Calculated properties

## Ta$_{2}$N (#162), vacancy-mediated Co diffusion, substitutional on the Ta site, paired with a Ta vacancy, chemical potentials limited by the elemental phases or spontaneous vacancy formation, competing compounds neglected
optB86b-vdW on r2SCAN geometries results
remark: the same calculation in r2SCAN missed its lab check; a lower path may be missing; diffusion in real samples may be far faster
E$_{a}$ for diffusion, equilibrium c$_{v}$, Ta-rich: 5.29 eV
E$_{a}$ for diffusion, equilibrium c$_{v}$, N-rich: 3.74 eV

## Re (#194), vacancy-mediated Ag diffusion, occupying the Re lattice site, associated with a missing Re atom
RPBE on r2SCAN geometries results
remark: the same calculation in r2SCAN missed its lab check on differences between solutes
diffusion activation energy at the equilibrium vacancy concentration: 4.58 eV
Q at fixed vacancy concentration: 1.46 eV

## ZrN (Fm-3m), Al migration by the vacancy mechanism, on Zr's site, paired with a vacancy of Zr, rich limits set by the pure elements or spontaneous vacancies, ignoring other compounds
optB86b-vdW on r2SCAN geometries results
remark: the same calculation in r2SCAN missed its lab check; diffusion in real samples may be far faster
E$_{a}$ for diffusion, equilibrium c$_{v}$, Zr-rich: 6.63 eV
E$_{a}$ for diffusion, equilibrium c$_{v}$, N-rich: 3.81 eV

## Ir (#225), vacancy-mediated Si diffusion, occupying the Ir lattice site, associated with a missing Ir atom
optB86b-vdW on r2SCAN geometries results
remark: the same calculation in r2SCAN missed its lab check on differences between solutes
diffusion activation energy at the equilibrium vacancy concentration: 3.26 eV
Q at fixed vacancy concentration: 1.51 eV

## WSi2 (I4/mmm), W migration by the vacancy mechanism, self-diffusion, rich limits set by the pure elements or spontaneous vacancies, ignoring other compounds
r2SCAN results
remark: this method missed its lab check; may not be converged with the cell's size; a structure wasn't relaxed in its final electronic state; diffusion in real samples may be far faster
E$_{a}$ for diffusion, equilibrium c$_{v}$, W-rich: 10.44 eV
E$_{a}$ for diffusion, equilibrium c$_{v}$, Si-rich: 9.51 eV

## MoSi2 (I4/mmm), Ni migration by the vacancy mechanism, on Si's site, paired with a vacancy of Si, rich limits set by the pure elements or spontaneous vacancies, ignoring other compounds
optB86b-vdW on r2SCAN geometries results
remark: the same calculation in r2SCAN missed its lab check; may not be converged with the cell's size; diffusion in real samples may be far faster
E$_{a}$ for diffusion, equilibrium c$_{v}$, Mo-rich: 2.33 eV
E$_{a}$ for diffusion, equilibrium c$_{v}$, Si-rich: 3.02 eV

## Hf (#194), vacancy-mediated Co diffusion, occupying the Hf lattice site, associated with a missing Hf atom
optB86b-vdW on r2SCAN geometries results
remark: the same calculation in r2SCAN missed its lab check on differences between solutes; a lower path may be missing; may be too low, as another hop didn't converge
diffusion activation energy at the equilibrium vacancy concentration: 2.97 eV
Q at fixed vacancy concentration: 0.65 eV

## RuAl (#221), vacancy-mediated Pt diffusion, substitutional on the Al site, paired with an Al vacancy, chemical potentials limited by the elemental phases or spontaneous vacancy formation, competing compounds neglected
RPBE on r2SCAN geometries results
remark: the same calculation in r2SCAN missed its lab check; a lower, disordered structure isn't counted; a structure wasn't relaxed in its final electronic state; an upper bound; the vacancy wasn't relaxed in its final electronic state; diffusion in real samples may be far faster
E$_{a}$ for diffusion, equilibrium c$_{v}$, Ru-rich: 4.92 eV
E$_{a}$ for diffusion, equilibrium c$_{v}$, Al-rich: 6.19 eV

## TiN (#225), vacancy-mediated Cu diffusion, substitutional on the Ti site, paired with a Ti vacancy, chemical potentials limited by the elemental phases or spontaneous vacancy formation, competing compounds neglected
r2SCAN results
remark: this method missed its lab check; diffusion in real samples may be far faster
E$_{a}$ for diffusion, equilibrium c$_{v}$, Ti-rich: 5.16 eV
E$_{a}$ for diffusion, equilibrium c$_{v}$, N-rich: 2.94 eV

## Ti$_{2}$N (#136), vacancy-mediated Ru diffusion, substitutional on the Ti site, paired with a Ti vacancy, chemical potentials limited by the elemental phases or spontaneous vacancy formation, competing compounds neglected
PBEsol on r2SCAN geometries results
remark: the same calculation in r2SCAN missed its lab check; diffusion in real samples may be far faster
E$_{a}$ for diffusion, equilibrium c$_{v}$, Ti-rich: 6.55 eV
E$_{a}$ for diffusion, equilibrium c$_{v}$, N-rich: 4.34 eV

## NiAl (#221), vacancy-mediated Ga diffusion, substitutional on the Al site, paired with an Al vacancy, chemical potentials limited by the elemental phases or spontaneous vacancy formation, competing compounds neglected
r2SCAN results
remark: this method missed its lab check; an upper bound; diffusion in real samples may be far faster
E$_{a}$ for diffusion, equilibrium c$_{v}$, Ni-rich: 2.94 eV
E$_{a}$ for diffusion, equilibrium c$_{v}$, Al-rich: 3.99 eV

## Al3Sc (Pm-3m), Rh migration by the vacancy mechanism, on Al's site, paired with a vacancy of Al, rich limits set by the pure elements or spontaneous vacancies, ignoring other compounds
RPBE on r2SCAN geometries results
remark: the same calculation in r2SCAN missed its lab check; diffusion in real samples may be far faster
E$_{a}$ for diffusion, equilibrium c$_{v}$, Al-rich: 2.91 eV
E$_{a}$ for diffusion, equilibrium c$_{v}$, Sc-rich: 2.33 eV

## CoSi2 (Fm-3m), Ru migration by the vacancy mechanism, on Co's site, paired with a vacancy of Co, rich limits set by the pure elements or spontaneous vacancies, ignoring other compounds
RPBE on r2SCAN geometries results
remark: the same calculation in r2SCAN missed its lab check; an upper bound; diffusion in real samples may be far faster
E$_{a}$ for diffusion, equilibrium c$_{v}$, Co-rich: 3.99 eV
E$_{a}$ for diffusion, equilibrium c$_{v}$, Si-rich: 2.76 eV

## TiB$_{2}$ (#191), vacancy-mediated Ni diffusion, substitutional on the Ti site, paired with a Ti vacancy, chemical potentials limited by the elemental phases or spontaneous vacancy formation, competing compounds neglected
RPBE on r2SCAN geometries results
remark: the same calculation in r2SCAN missed its lab check; may not be converged with the cell's size; an upper bound; diffusion in real samples may be far faster
E$_{a}$ for diffusion, equilibrium c$_{v}$, Ti-rich: 9.38 eV
E$_{a}$ for diffusion, equilibrium c$_{v}$, B-rich: 6.27 eV

## TaSi$_{2}$ (#180), migration of the Ta vacancy, self-diffusion, chemical potentials bounded by the elemental phases or spontaneous vacancy formation, competing compounds not considered
optB86b-vdW on r2SCAN geometries results
remark: the same calculation in r2SCAN missed its lab check; diffusion in real samples may be far faster
E$_{a}$ for diffusion, equilibrium c$_{v}$, Ta-rich: 8.47 eV
E$_{a}$ for diffusion, equilibrium c$_{v}$, Si-rich: 7.11 eV

## Cu (Fm-3m), Ag migration by the vacancy mechanism, on Cu's site, paired with a vacancy of Cu
RPBE on r2SCAN geometries results
remark: the same calculation in r2SCAN missed its lab check on differences between solutes
diffusion activation energy at the equilibrium vacancy concentration: 1.51 eV
Q at fixed vacancy concentration: 0.54 eV